First-principles data

HfMoCo2Si2 in Pmc2_1
functional: r2SCAN+rVV10
remark: the magnetic order is undecided
magnetic moment: 0.00 μB per atom

NaHf3N4 in P63/mmc
functional: r²SCAN
density: 10.29 g/cm³
energy above competing phases: 64 meV/atom
cohesive energy: 6.58 eV/atom
states at Fermi level: 0.13 per eV per atom